Simulation summary

F-adsorbed TiN(100) (θ = 11.2 F/nm², initially adsorbate-free surface), removal of one surface atom as NF3(g), 0.71 nm² cell / RPBE//r2SCAN+rVV10 (remark: not checked against measurements; an upper bound; the slab may be too thin) / removal energy (at the easiest site found, with any ligands taken from the surface): 11.26 eV